First-principles data

CoCuNi₂ (P4/mmm, No. 123); r²SCAN; density of states within about 0.4 eV of the Fermi energy 0.805 states/eV per atom; spin polarization near the Fermi level -63.71 %; largest on-site spin moment 2.009 μ_B
HgMg3Te2Se2 (Amm2); r²SCAN; average bond length from Se to its 4 closest atoms 2.635 Å